{"compound": "net reaction Pt(CH3)2(CO)2(gas) + 7 H2O2(gas) → Pt(solid) + 2 CO2(gas) + 2 CO(gas) + 10 H2O(gas)", "method": "CCSD(T) with measured sublimation enthalpies", "reaction enthalpy at 298 K [eV]": -23.35}
{"compound": "Si–N bond cleavage in the silicon nitride cluster model Si(NHSiH3)(NH2)2-NH2 by HF with HCl in aqueous solution", "system": "associative reaction path, 1 M etchant as a preformed complex, 3 added explicit waters", "method": "ωB97M-V/SMD//B3LYP-D4", "remark": "this method missed its lab check; the change with temperature is unreliable; ωB97M-V's Si-N barriers are far below those from measured etch rates", "Gibbs energy barrier at 80 °C (largest rise from the reactants or any minimum reached first) [kJ/mol]": 29.4, "log10 of the Eyring rate per bond in s⁻¹ (80 °C, 1 mol/L of preassociated etchant)": 8.5}
{"compound": "NiSi", "space_group": "Pnma, orthorhombic", "system": "one O atom captured by the Ni monovacancy, oxygen absorbed from gaseous O2 at a site bordered by 3 Si, counting the cost of creating the vacancy by moving one Ni to its elemental phase", "method": "PBEsol on rescaled r2SCAN geometries", "remark": "not checked against measurements", "solution energy (without zero-point energy) [eV]": 0.01, "solution energy (with zero-point energy from r2SCAN) [eV]": 0.05}
{"compound": "TiC(100)-supported Pt_5 cluster (bare support)", "system": "lowest-lying isomer found, unreacted with the support", "method": "GGA-PBEsol", "remark": "the same calculation in r2SCAN+rVV10 missed its lab check; a larger cell may hold a lower, longer shape", "binding energy per atom against isolated adatoms (positive if bound) [eV]": 0.74, "energy to detach one atom as an isolated adatom [eV]": 1.39, "energy per atom relative to the bulk metal [eV]": 0.54, "energy to split into adsorbed clusters of 3 and 2 atoms [eV]": 1.46}
{"compound": "rhombohedral LaAlO3", "system": "N_O-Si_Al complex, charge 0, C1 symmetry, atom: the defect's N, with 1 Si, 1 Al and 4 La as neighbours", "method": "r²SCAN", "on-site force constant (stiffest axis, with all other atoms held) [eV/Å²]": 31.7, "on-site force constant (middle axis, with all other atoms held) [eV/Å²]": 10.8, "on-site force constant (softest axis, with all other atoms held) [eV/Å²]": 10.1}
{"compound": "beta-Ga2O3", "system": "Mg_Ga-Si_Ga complex, charge +1, spin 1/2, on the Ga site with 4 O at a mean 1.84 Å and the Ga site with 6 O at a mean 2.00 Å, about C1 symmetry, nucleus: Ga with 6 O at 1.94 to 2.09 Å, 2.09 Å from the atom with the most spin", "method": "r2SCAN on HSE06 geometries", "quadrupole coupling eQVzz/h of ⁶⁹Ga [MHz]": 17.0, "net spin on the atom (in its Voronoi cell) [electrons]": -0.007}
{"compound": "amorphous In-Zn-O with In:Zn = 1:2", "system": "O atom (bonded to 3 In; 3.57 Å from the defect) at an O vacancy (charge +2; the missing O was bonded to 3 In and 1 Zn; nearest metals In at 2.2 Å, Zn at 2.2 Å, In at 2.5 Å, In at 2.5 Å and Zn at 3.2 Å)", "method": "r²SCAN", "remark": "not checked against measurements; a learned potential made the glass; includes a lasting rearrangement of the glass; without the cell's charged background, about 0.2 eV higher per unit of positive charge; with the core hole its sign may differ", "initial-state O 1s binding-energy shift (relative to its element's mean in the defect-free film) [eV]": -0.14, "initial-state O 1s binding-energy shift (relative to the same atom without the defect) [eV]": 0.12}
{"compound": "tetragonal (P42/nmc) Hf0.5Zr0.5O2 with Al on 12.5% of the cation sites and Mo on 6.25% of the cation sites", "system": "stress-free, one quasi-random Hf13Zr13Al4Mo2O64 cell", "method": "r²SCAN", "remark": "not checked against measurements; the tetragonal cell is distorted, and is tetragonal only on average", "shortest edge of the pseudocubic cell [Å]": 5.032, "middle edge of the pseudocubic cell [Å]": 5.049, "longest edge of the pseudocubic cell [Å]": 5.242}
{"compound": "short-circuited TiN(111)/Al0.67Sc0.33N(0001)/TiN(111) capacitor with a wurtzite film and Ti-terminated electrodes", "system": "8 cation planes thick, ordered alloy with zigzag chains of the rarer cation, rock-salt TiN strained to fit the film, abrupt single-domain model, with Al in place of all the outermost cations at its top interface, polarized away from the top interface", "method": "r2SCAN+rVV10", "remark": "not checked against measurements; the electrode is strained by up to 5.6%", "out-of-plane polarization in the film's middle as a share of the bulk's [%]": 107}
{"compound": "the reaction Co(CO)3(NO)* → Co(CO)2(NO)* + CO* on Si-terminated CoSi2(111) precovered with 3.6 CO per nm²", "system": "1.12 nm² cell", "method": "optB88-vdW//rev-vdW-DF2", "remark": "the same calculation in rev-vdW-DF2 missed its lab check on clean surfaces' barriers", "activation barrier from the adsorbed reactant [eV]": 0.51}
{"compound": "t-phase Hf0.5Zr0.5O2 (space group P42/nmc) with 6.25 cation% Sc and 6.25 cation% P", "system": "stress-free, Hf14Zr14Sc2P2O64 SQS supercell, one configuration", "method": "r2SCAN+rVV10", "remark": "the tetragonal cell is distorted, and is tetragonal only on average; the cell is held, and may deform if free", "effective polar phonon frequency [cm-1]": 230}
{"compound": "gas-phase oxidative addition NbHCp2 + SiH4 → NbH2(SiH3)Cp2", "method": "ωB97X-D3(BJ)", "Hirshfeld charge on the Nb in the product [e]": 0.39}
{"compound": "a-As2Se3", "system": "reaction Se-Se + H2 → Se-H + H-Se of one molecule with one Se-Se bond, at one 2.37 Å bond picked as typical, with the attacked Se bonded to 1 Se and 1 As, and the leaving Se to 1 Se and 1 As at an angle of 101° to the bond, with the molecule beside it, before it reacts", "method": "r2SCAN+rVV10", "remark": "a learned potential made the glass", "distance from the attacked Se to the leaving Se [Å]": 2.32, "distance from the attacked Se to the molecule's attacking H [Å]": 3.82, "distance from the molecule's attacking H to the transferred H [Å]": 0.75, "distance from the leaving Se to the transferred H [Å]": 2.94}
{"compound": "rocksalt MgO", "system": "vanadium substitutional on Mg, lowest-energy configuration for each charge state", "method": "DD-r2SCAN", "remark": "the supercell may bias an open shell's anisotropy; not checked against measurements", "isotropic principal value of the elastic dipole (positive if it expands the crystal) (charge 0) [eV]": 2.5}
{"compound": "reactant complex of the gas-phase ligand exchange Sc(MeCp)3 + AlCl3 → Sc(MeCp)2Cl + Al(MeCp)Cl2", "system": "spin-zero state", "method": "PW6B95-D3(BJ)//ωB97X-D3(BJ)", "remark": "not checked against measurements", "enthalpy at 298 K relative to the separated reactants [kJ/mol]": -114.7}
{"compound": "hydroxylated monoclinic HfO2(-111), with 2.3 terminal OH and 2.3 bridging OH per nm²", "system": "band of the C-H stretch of CH3 bonded to C (mixed with the C-H stretch of CH2 bonded to C and Ga; one mode per cell) at the reacting site after the step O-H* + GaEt3 → O-GaEt2* + C2H6, 1.3 nm² cell", "method": "r2SCAN+rVV10", "remark": "not checked against measurements; the product may have lower forms", "infrared intensity (per cell, field normal to the surface) [km/mol]": 26}
{"compound": "a-InGaZnO4 (low density, 5.24 g/cc)", "system": "Zn atom (neighbours O at 1.91, 1.98 and 2.05 Å; H at 1.62 Å; nearest metal Zn at 2.76 Å; 1.62 Å from the defect) at an O vacancy with one H 2.6 Å away (charge -1; as H on metal; the missing O was bonded to 2 In and 2 Zn; the metals nearest to the vacant site are In at 1.6 Å, In at 2.0 Å, Zn at 2.2 Å, Zn at 2.3 Å and Ga at 3.4 Å)", "method": "HSE06 on r2SCAN geometries", "remark": "such values missed their lab check; a learned potential made the glass; metals trap two of the electrons, and in HSE06 such forms are almost never as stable as charge +1; the sign means little, as η is near 1", "quadrupole coupling C_Q of ⁶⁷Zn [MHz]": 24.5, "field-gradient asymmetry η": 0.90}
{"compound": "Mg-Nb co-doped m-HfO2 (P21/c), 6.25 cat% Mg and 12.5 cat% Nb", "system": "stress-free, Hf26Nb4Mg2O64 SQS supercell, one configuration", "method": "r2SCAN+rVV10", "remark": "not checked against measurements", "energy relative to the polar Pca21 phase [meV per formula unit]": -57.7}
{"compound": "hydroxylated hexagonal La2O3(0001), with 10.0 OH per nm²", "system": "band of the antisymmetric La-O stretch of O bonded to Hf and three La (mixed with the Hf-O stretch of OH bonded to Hf and two La; skeletal bend at La bonded to eight O; one mode per cell) at the reacting site before the step O-HfCl3* + H2O → O-HfCl2(OH)* + HCl (earlier: HfCl4 binds at O-H and loses Cl as HCl), 1.2 nm² cell", "method": "GGA-PBEsol", "remark": "such values missed their lab check in r2SCAN+rVV10; one of several forms of this termination", "harmonic wavenumber [cm-1]": 409}
{"compound": "gas-phase protolysis Pt(CH2CHCH2)2 + CH3C(O)OH → Pt(CH2CHCH2)(CH3C(O)O) + CH3CHCH2", "method": "transition-state theory with Eckart tunneling on PBE0-D3(BJ)//ωB97X-D3(BJ)", "remark": "the same calculation in ωB97M-V missed its lab check on rates; part of the path wasn't followed, so the barrier may be higher", "log10 of the rate constant in cm³ molecule⁻¹ s⁻¹ (100 °C, high-pressure limit)": -20.8, "log10 of the rate constant in cm³ molecule⁻¹ s⁻¹ (200 °C, high-pressure limit)": -19.6, "log10 of the rate constant in cm³ molecule⁻¹ s⁻¹ (300 °C, high-pressure limit)": -18.8, "log10 of the rate constant in cm³ molecule⁻¹ s⁻¹ (400 °C, high-pressure limit)": -18.2}
{"compound": "H-terminated Ge(110) (one H per top Ge atom) with 6.6 H per nm² replaced by Cl", "system": "removal of one surface atom as GeCl(g), cell area 1.36 nm²", "method": "r2SCAN+rVV10", "remark": "not checked against measurements; an upper bound", "removal energy (at the easiest site found, with any ligands taken from the surface) [eV]": 4.20}
{"compound": "wurtzite AlN", "space_group": "P63mc", "system": "Hf on Al's site next to Si on Al's site, charge 0, atom: N with 1 Si at 1.83 Å, 2 Al at 1.85 to 1.87 Å and 1 Hf at 2.10 Å, 1.8 Å from the defect", "method": "r²SCAN", "Bader charge of N (ground state) [e]": -2.21, "change in the Bader charge of N (from the perfect crystal) [e]": 0.19}
{"compound": "tetragonal MgF2", "system": "O_F", "method": "r²SCAN", "Bader charge of the O atom (defect charge +3) [e]": 0.30}
{"compound": "gaseous Fe(CO)4(NMe3)⁺", "system": "doublet, cation of: tetracarbonyl(trimethylamine)iron", "method": "ωB97X-D3(BJ)", "zero-point energy [eV]": 4.312}